Calculated properties

rhombohedral In₂Se₆Zn₃ in R3, No. 146 ([112̄0] axis strained uniaxially by +1.5%) was studied in r²SCAN, where its hole mass (harmonic mean over directions) equals 0.379 m_e, its energy relative to the unstrained cell equals 1.024 meV/atom and its uniaxial stress, positive in tension equals 0.876 GPa. Within r²SCAN+D3(BJ), C3H9ClSi in P21/m (remark: doubtful) is found to have a hole mass (harmonic mean over directions) of 2.039 m_e. trigonal LiNaTe₂Zn in P3m1, No. 156 (biaxially strained by +3% in the (0001) plane, cell otherwise fixed) was studied in GLLB-SC, where its hole mass (harmonic mean over directions) equals 0.436 m_e. γ-O₂Te (ε = +2% along [001], all other strain components zero) was studied in SG4, where its hole mass (harmonic mean over directions) equals 3.511 m_e, its median energy of the optical transitions equals 5.992 eV, its energy relative to the unstrained cell equals 0.472 meV/atom and its uniaxial stress, positive in tension equals 0.820 GPa. HfCl4 in P2/c (+2% biaxial strain in the (001) plane) was studied in rVV10 (remark: doubtful), where its hole mass (harmonic mean over directions) equals 1.587 m_e. rhombohedral Cu₂NbO₆V in R3, No. 146 was studied in GGA-PBEsol (remark: doubtful), where its hole mass (harmonic mean over directions) equals 2.770 m_e. Within GGA-PBEsol, rhombohedral Al₆InP₇ in R3m, No. 160 ([112̄0] axis strained uniaxially by +1%) is found to have a hole mass (harmonic mean over directions) of 0.396 m_e, an energy relative to the unstrained cell of 0.743 meV/atom and a uniaxial stress, positive in tension of 1.140 GPa. Within optB88-vdW, ZnSe in R3m is found to have a hole mass (harmonic mean over directions) of 0.247 m_e, a shear modulus (Hill average) of 25.71 GPa, a Young's modulus (Hill average) of 68.26 GPa, an elastic constant C11 of 99.24 GPa and an elastic constant C12 of 52.81 GPa. In experiments on ZnSe (F-43m), the shear modulus is 29.1 GPa and the Young's modulus is 70 GPa (CVD material). In experiments on ZnSe (zincblende, F-43m), the hole mass is 0.6 m_e (300 K). Within GGA-PBEsol, tetragonal Hf₃O₁₀Sr₄ in I4/mmm, No. 139 (ε_biax = +1% in the (110) plane) is found to have a hole mass (harmonic mean over directions) of 1.346 m_e, an energy relative to the unstrained cell of 2.290 meV/atom and a mean in-plane stress, positive in tension of 2.741 GPa. Within GLLB-SC, trigonal HfSe₆Zr₂ in P3̄1c, No. 163 is found to have a hole mass (harmonic mean over directions) of 0.593 m_e. Within GGA-PBEsol, monoclinic Bi₂IS₄Y in C2/m, No. 12 (remark: doubtful) is found to have a hole mass (harmonic mean over directions) of 0.750 m_e. Within r²SCAN+D3(BJ), trigonal GaGeSbSe in P3m1, No. 156 is found to have a hole mass (harmonic mean over directions) of 0.244 m_e, a shear modulus (Hill average) of 17.86 GPa, a Young's modulus (Hill average) of 44.19 GPa, an elastic constant C11 of 95.82 GPa and an elastic constant C12 of 21.88 GPa. cubic LiLuRhSb in F4̄3m, No. 216 was studied in r²SCAN+rVV10, where its hole mass (harmonic mean over directions) equals 0.242 m_e. Within TASK, ScCuSe2 in R-3m is found to have a hole mass (harmonic mean over directions) of 0.465 m_e. Within GGA-PBEsol, SnSi4Ge5 in Imm2 (remark: doubtful: the gap is so narrow that the bands may be inverted) is found to have a hole mass (harmonic mean over directions) of 0.105 m_e. monoclinic ordered In₀.₅Ga₀.₅S₀.₂₅Se₀.₇₅ in Pm, No. 6 (biaxially strained by -3.6% in the (001) plane, cell otherwise fixed) was studied in rev-vdW-DF2, where its hole mass (harmonic mean over directions) equals 0.255 m_e, its energy relative to the unstrained cell equals 22.80 meV/atom and its mean in-plane stress, positive in tension equals -4.029 GPa.